DFT results

compound & system & theory & EA [eV] \\
\hline
wurtzstannite copper zinc tin sulphide (110) & outermost layer S, subsurface Zn, from the bulk band edges & HSE06 hybrid DFT & 4.29 \\